Q: What does r²SCAN+rVV10 give for the reaction Si-H* + AlMeCl2 → Si-AlCl2* + CH4 (ligand exchange on a hydrogen-ended surface) on Si(100)-2×1 fully terminated by H–Si–Si–H dimers (A_cell = 1.18 nm²)?
A: The change in the supercell dipole moment along the outward surface normal from the pre-reaction surface to the TS is -0.04 e Å, the TS partial charge on the reacting Si atom (Hirshfeld partitioning) is -0.01 e, the TS partial charge on the reacting H atom (Hirshfeld partitioning) is 0.00 e, the TS partial charge on the reacting Al atom (Hirshfeld partitioning) is 0.37 e, the TS partial charge on the reacting C atom (Hirshfeld partitioning) is -0.19 e and the change in slab dipole per cell along the outward normal from before to after the step, once any volatile product has left is -0.22 e Å.

Task: estimate the r²SCAN+rVV10 result for the etch step (*Ge)(*GeH)2GeH + N2O(g) → (*GeH)2GeH-O-*Ge + N2(g) (N2O inserting O into the Ge-Ge back bond) on H-covered Ge(110) with one adatom bound to each topmost Ge (A_cell = 1.36 nm²).
Answer: Δμ_z per cell (TS − initial surface, z pointing out of the surface) -0.03 e Å, Hirshfeld charge at the saddle point on the N atom taking part in the reaction 0.15 e, Hirshfeld charge at the saddle point on the O atom taking part in the reaction -0.11 e and dipole moment change Δμ_z per cell (z pointing out of the surface, after minus before the step, any volatile product removed) -0.02 e Å

Task: estimate the r²SCAN+rVV10 result for the etch step (*O)3SiF + HF(g) + NH3(g) → (*O)2SiF2 + *OH + NH3(g) (HF breaking the Si-O back bond, with NH3 as the proton's relay; once the site has reacted with 1 HF) on bare α-quartz SiO2(0001), dangling bonds closed as Si–O–Si bridges (A_cell = 1.44 nm²).
Answer: dipole moment change Δμ_z per cell (z pointing out of the surface, after minus before the step, any volatile product removed) -0.04 e Å

Task: estimate the r²SCAN+rVV10 result for the reaction N-H* + SiH3Cl → N-SiH3* + HCl (first ligand exchange) on β-Si3N4(0001) surface with 6.0 NH2/nm² and 6.0 NH/nm² (A_cell = 1.50 nm²).
Answer: change in slab dipole per cell along the outward normal from before to after the step, once any volatile product has left -0.24 e Å